First-principles data

Crystal  Symmetry  Functional  Refractive index  Birefringence
Ca4Bi2O  I4/mmm  r²SCAN, of the electrons alone, at long wavelengths  2.948  0.129
dysprosium niobate  I41/a, no. 88  PBE0, of the electrons alone, at long wavelengths  2.033  0.059
gallium molybdate  Pbcn, no. 60  r²SCAN+U, of the electrons alone, at long wavelengths  1.801  0.028
Ba4Nb2O9  P321  HSE06, of the electrons alone, at long wavelengths  1.902  0.075
Sr2CoTeO6  R-3  HSE06, on the structure from r²SCAN+U, of the electrons alone, at long wavelengths  1.948  0.014
Gd2ZrO5  P21/c, no. 14  HSE06, on the structure from r²SCAN, of the electrons alone, at long wavelengths  2.026  0.074
Ti2V4O9  P-3c1, no. 165  HSE06, on the structure from r²SCAN+U, of the electrons alone, at long wavelengths  3.029  1.115
Y3VO6  Ia-3, no. 206  HSE06, on the structure from r²SCAN+U, of the electrons alone, at long wavelengths  1.957  0.000
α-cobalt metavanadate  -  HSE06, on the structure from r²SCAN+U, of the electrons alone, at long wavelengths  2.245  0.193
Ba5Nb3O13  P63/m, no. 176  PBEsol, of the electrons alone, at long wavelengths  1.906  0.034
iron antimonate  Cmmm, no. 65  HSE06, on the structure from r²SCAN+U, of the electrons alone, at long wavelengths  2.158  0.191
La3Si6N11  P4bm, no. 100  r²SCAN, of the electrons alone, at long wavelengths  2.264  0.074